Ti in place of one Pd atom 2.3 Å below the Pd(111) surface by rev-vdW-DF2 => z(Ti) − z(top atoms of clean surface) -2.18 Å, Δr(Ti) relative to the lattice site 0.09 Å, minimum Ti–Pd interatomic distance 2.67 Å, QTAIM charge of Ti 1.50 e, greatest distance moved by a host atom 0.04 Å
unsaturated bond on a Si atom bonded to three O atoms, close to the interface of SiO2 on Si0.75Ge0.25(001) strained to match Si, 3.6 Å into the amorphous SiO2 from interface 2, total charge 0, reaction: Si-F + H2O → Si-OH + HF by DFT (r2SCAN) (remark: one path at one site in one model; not checked against measurements) => activation barrier in the forward direction 1.28 eV
baddeleyite-type hafnium oxide, C–vacancy complex (C_O–V_O), charge 0, on the O site with 3 Hf at 2.04 to 2.14 Å and the O site with 4 Hf at 2.14 to 2.25 Å by DFT (r2SCAN) (remark: such values missed their lab check) => oxygen 1s initial-state core-level shift (CLS) in binding energy with respect to the pristine crystal, for the one atom with the lower value among 2 inequivalent types 2.7 Å from the center of the defect -0.25 eV, O 1s BE(defective) − BE(pristine), initial state only, single atom, higher-valued of 2 kinds of site at 2.7 Å from the defect centre -0.07 eV, initial-state chemical shift of the oxygen 1s binding energy, referenced to the perfect host, for the atom with the 3rd highest value among 3 distinct kinds located 2.9 Å from the centre of the defect -0.19 eV, initial-state O 1s core-level binding energy shift relative to the pristine crystal for an atom 2.9 Å from the defect center (2nd highest value among 3 inequivalent site types at that distance) 0.17 eV, initial-state ΔEB(O 1s), defective minus perfect crystal, for a single atom 2.9 Å from the defect centre (highest signed value of 3 site types there) 0.25 eV, oxygen 1s initial-state core-level shift (CLS) in binding energy with respect to the pristine crystal, for the one atom with the lower value among 2 inequivalent types 3.0 Å from the center of the defect -0.12 eV
niobium trialuminide (I4/mmm), O_i migration by RPBE on rescaled r2SCAN geometries (remark: not checked against measurements) => migration barrier for 3D diffusion without ZPE correction 1.19 eV, migration energy Em for three-dimensional diffusion including r2SCAN ZPE 1.20 eV
clean (0001)-oriented α-Al2O3 surface, Cl atom (bonded to Al of the surface) of reacted Cl2 (split into Cl (on O) and Cl (on Al)), coverage 0.73 per nm² by r2SCAN on r2SCAN+rVV10 geometries (remark: other products may be lower) => ground-state q_Bader(Cl) -0.84 e, q_Bader(Cl) with the core hole (hole charge included) 0.03 e, core-hole-induced increase in the adsorbate's Bader electron count (overestimates CT) 0.15
tetragonal (P42/nmc) Hf0.5Zr0.5O2 with Mg on 3.12% of the cation sites and compensating vacancies on 1.56% of the O sites, clamped to the polar phase's (001) plane at -3% biaxial strain, in its own lowest orientation, one quasi-random Zr16Hf15MgO63 cell by r2SCAN+rVV10 (remark: not checked against measurements) => pseudocubic lattice parameter, shortest axis 4.887 Å, intermediate axis length of the pseudocubic unit cell 5.084 Å, max(apc, bpc, cpc) 5.218 Å
the gas-phase dissociative electron attachment e⁻ + Si(NMe2)3 → Si(NMe2)2 + NMe2⁻ by ωB97M-V//ωB97X-D3(BJ) (remark: not checked against measurements) => Eth (thermochemical, 0 K) 1.41 eV
bare Si(100), with buckled dimers (p(2×2)), F atom (bonded to Si of the surface; one of 3 alike) of reacted ClF3 (split into Cl (on Si) and 3 × F (on Si)), coverage 0.85 per nm² by r2SCAN on r2SCAN+rVV10 geometries (remark: other products may be lower) => ground-state q_Bader(F) -0.85 e, q_Bader(F) with the core hole (hole charge included) -0.05 e, core-hole-induced increase in the adsorbate's Bader electron count (overestimates CT) 0.17, range of initial-state F 1s core-level shifts among like atoms (max − min) 0.10 eV
bare TiN(100) versus amorphous SiO2 with 4.1 OH per nm², initial uptake of MoOCl4 after the inhibitor aniline (100 Pa; a layer with a one-molecule gap in each cell wherever it stays), precursor at 10 Pa by transition-state theory on r2SCAN+rVV10 (no better than guessing on published processes) (remark: this method missed its lab check on sticking probabilities; first steps on ideal surfaces, not a film's selectivity; one patch of a glass that a learned potential made; the slab has a lower form; this approach missed its lab check on selectivity; uptake on TiN(100) may be too high) => base-10 logarithm of the TiN(100)-to-SiO2 uptake rate ratio at 250 °C 1.2, base-10 logarithm of the TiN(100)-to-SiO2 uptake rate ratio at 400 °C 1.8, base-10 logarithm of the TiN(100)-to-SiO2 uptake rate ratio at 550 °C 2.3
gaseous SnMe3(NC4H8)⁻, doublet, anion of: trimethyl(pyrrolidino)tin by ωB97X-D3(BJ) (remark: the ion is at best metastable) => max. Hirshfeld spin population per Me ligand 0.22, Hirshfeld spin population on the pyrrolidino ligand 0.26
YNiP (P63/mmc), r2SCAN structure by LAK + Boltzmann transport with a constant mean free path (remark: not checked against measurements) => Δρ⊥/ρ0 (orbital, averaged over three axes, Bλ = 100 T·nm) 0.33 %, Δρ⊥/ρ0 (orbital, averaged over three axes, Bλ = 1000 T·nm) 12 %, longitudinal Lorentz-force magnetoresistance Δρ/ρ0 (three-axis mean, B × mean free path = 100 T nm) 0.11 %, longitudinal Lorentz-force magnetoresistance Δρ/ρ0 (three-axis mean, B × mean free path = 1000 T nm) 3.9 %
gas-phase reaction Co(MeCp)2 + NH3 → Co(MeCp)(NH2) + MeCpH by PBE0-D3(BJ) (remark: not checked against measurements; a ground state's spin is unsure; the products need a change of spin; the barrier from the reactants' complex may be much higher) => one-step activation enthalpy at 298 K relative to the separated reactants 120.3 kJ/mol, ΔS^‡ of the elementary step at 298 K and 1 bar, vs. separated reactants -149 J/(mol K)
rhombohedral yttrium oxyfluoride, Sb substituting for Y (Sb_Y) by hybrid DFT (HSE06) (remark: the host's gap may be too narrow) => (2+/0) level relative to the valence band maximum 2.47 eV, (2+/0) level's depth below the conduction band minimum 4.16 eV
bilayer heterojunction with a MoS2 top layer and a polar CuBiP2S6 bottom layer, 2×2 on 1×1 cells, the polar layer strained to fit, the polar layer's dipole towards MoS2, which lies on its side with the Cu by rev-vdW-DF2 (remark: not checked against measurements) => valence-band maximum (VBM) vs. vacuum above the slab -6.072 eV, conduction band minimum relative to the top vacuum level -4.410 eV
CaCu5 (P6/mmm) by RPBE (remark: not checked against measurements) => total Fermi surface area, summed over both spins 29.9 Å⁻², average Fermi velocity 8.20 ×10⁵ m/s, N(EF) 0.385 states/(eV atom)
Nd in place of Al at the 180° domain wall on (10-10) in wurtzite AlN, the zigzag inversion boundary IDB*, charge 0, one defect per 93 Å² of wall by r2SCAN+rVV10 (remark: not checked against measurements) => energy of attraction between the defect and the domain wall (negative if they repel) 0.045 eV, absolute energy difference between the two domains 0.000 eV
two CsCl-type NiAl(110) electrodes joined by 6.9 O atoms per nm², listed from the bottom up, close-packed rows parallel by DFT (r2SCAN) (remark: an idealized interface) => net Bader charge per unit area of the O -12.5 e/nm²
La5Pb3P (P63/mcm), r2SCAN structure by PBEsol + Boltzmann transport with a constant relaxation time (remark: the same calculation in r2SCAN missed its lab check on Hall coefficients for a constant mean free path; its Fermi surface is small, so slight doping could change this greatly; the mean Hall coefficient's sign depends on the scattering that is assumed) => ordinary Hall coefficient R0 at 295 K in a weak field parallel to a (negative for electron-like carriers) 9.58 ×10⁻¹⁰ m³/C, 295 K low-field ordinary Hall coefficient (B along c, electrons negative, holes positive) -258 ×10⁻¹⁰ m³/C, direction-averaged ordinary low-field Hall coefficient RH at 295 K (negative for electrons) -79.5 ×10⁻¹⁰ m³/C
one N atom replacing one O atom in amorphous In-Zn oxide (In:Zn atomic ratio 1:1), mean over sites by hybrid DFT (HSE06) (remark: a learned potential made the glass; not checked against measurements, and a related check on crystals missed; the RPA puts such levels lower in energy) => (1+/1-) level's depth below the conduction band minimum 0.48 eV
Ga2O3 in the amorphous phase, O atom (bonded to 3 Ga; 2.40 Å from the defect) at interstitial H (charge -1; as H on metal; nearest metals Ga at 1.5 Å, Ga at 2.9 Å, Ga at 2.9 Å, Ga at 3.0 Å and Ga at 3.3 Å) by LAK on r2SCAN geometries (remark: such values missed their lab check; a learned potential made the glass; usually not the lowest form at this charge) => ¹⁷O quadrupole coupling constant (C_Q) 5.52 MHz
an SnS-type monolayer of SnSe, at +2% strain along the armchair axis with the other axis held, uniform polarization reversal at fixed lattice by HSE06 on r2SCAN+rVV10 geometries (remark: not checked against measurements; not at this method's own saddle) => switching energy barrier 87.42 meV per 4-atom cell
(1 1 -2 11) symmetric tilt grain boundary about the [1-100] axis in hcp Ru by DFT (r2SCAN) => minimum Ru-Ru distance 2.42 Å
B19 MoRh, r2SCAN structure, axes b < a < c by r2SCAN + SOC + Boltzmann transport with a constant mean free path (remark: not checked against measurements; the lattice has imaginary phonons at 295 K in one or more functionals) => Δρ⊥/ρ0 (orbital, averaged over three axes, Bλ = 100 T·nm) 1.2 %, Δρ⊥/ρ0 (orbital, averaged over three axes, Bλ = 1000 T·nm) 26 %, longitudinal Lorentz-force magnetoresistance Δρ/ρ0 (three-axis mean, B × mean free path = 100 T nm) 0.23 %, longitudinal Lorentz-force magnetoresistance Δρ/ρ0 (three-axis mean, B × mean free path = 1000 T nm) 4.6 %
CoSi2(111) without adsorbates, its outer trilayer consisting of one Co plane between two Si planes, surface Si atom (bonded to 3 Co and 3 Si, and to C of the adsorbate; level with the adsorbate-free surface's top heavy atom) beside intact adsorbed acetylacetone (enol), coverage 0.91 per nm² by r2SCAN ΔSCF on r2SCAN+rVV10 geometries (remark: its lab check passed, but had no case like this) => binding energy Eb of the silicon 2p3/2 level with respect to the Fermi energy after calibration to one experimental line 99.28 eV, silicon 2p3/2 core-electron binding energy shift (ΔCEBE) from the same level in the substrate -0.11 eV, Si 2p3/2 initial-state shift vs. the substrate line 0.01 eV, final-state component of the Si 2p3/2 CLS (referenced to the substrate line) -0.12 eV